Calculated properties

Compound & System & Theory & Remark & Result \\
\hline
interstitial N at the (103)[010] symmetric tilt grain boundary in C11b MoSi2 & most stable site, one solute atom per 0.99 nm² & r²SCAN & - & shortest N-Si distance from the solute 1.69 Å; shortest N-Mo distance from the solute 2.19 Å; Bader charge on the N solute atom -2.31 e; Voronoi volume of the N solute 9.0 Å3 \\
N in an interstitial site at the (111) twin boundary of MnP-structured NiSi & most stable site, one solute atom per 1.14 nm² & r²SCAN & - & shortest N-Si distance from the solute 1.82 Å; shortest N-Ni distance from the solute 2.01 Å; Bader charge on the N solute atom -1.97 e; Voronoi volume of the N solute 8.9 Å3 \\
N at the coincidence interface of Ir(111) with β-Si3N4(0001) & most stable site, one solute atom per 1.60 nm², matched at 25:3 surface cells, rotated by 30°, Si3N4 strained by 3.2% and 3.2% & r²SCAN & an idealized interface, with no sites tried inside the Si3N4 & shortest N-Si distance from the solute 1.71 Å; shortest N-Ir distance from the solute 1.90 Å; Bader charge on the N solute atom -1.36 e; local magnetic moment of the N solute from Hirshfeld analysis 0.00 Bohr magnetons; Voronoi volume of the N solute 13.1 Å3 \\
interstitial N at the coincidence interface of Pnma NiSi(010) with Ta-terminated WC-type TaN(0001) & most stable site, one solute atom per 1.42 nm², matched at 5:19 surface cells, rotated by 7.4°, TaN strained by 3.5% and -3% & r²SCAN & an idealized interface, with no sites tried inside the TaN & shortest N-Si distance from the solute 1.81 Å; shortest N-Ni distance from the solute 1.93 Å; shortest N-Ta distance from the solute 2.07 Å; Bader charge on the N solute atom -1.86 e; Voronoi volume of the N solute 9.3 Å3 \\
nitrogen incorporated interstitially at the coincidence phase boundary between (111)-oriented NiSi₂ and (111)-oriented cubic (3C) SiC with each terminated by Si & most stable site, one solute atom per 1.13 nm², matched at 9:13 surface cells, rotated by 13.9°, SiC strained by 2.9% and 2.9% & r²SCAN & an idealized interface, with no sites tried inside the SiC & shortest N-Si distance from the solute 1.69 Å; shortest N-Ni distance from the solute 1.90 Å; Bader charge on the N solute atom -2.06 e; Voronoi volume of the N solute 11.8 Å3 \\
interstitial N at the coincidence interface of Si-terminated CoSi2(111) with β-Si3N4(0001) & most stable site, one solute atom per 0.49 nm², matched at 4:1 surface cells, rotated by 0°, Si3N4 strained by -1.2% and -1.2% & r²SCAN & an idealized interface, with no sites tried inside the Si3N4 & shortest N-Si distance from the solute 1.65 Å; shortest N-Co distance from the solute 1.92 Å; Bader charge on the N solute atom -2.12 e; local magnetic moment of the N solute from Hirshfeld analysis 0.00 Bohr magnetons; Voronoi volume of the N solute 11.2 Å3 \\